Simulation summary

1. zinc zirconium oxide (ZnZrO₃) [P6₃mc, hexagonal]: r²SCAN net magnetic moment 0.00 μB per atom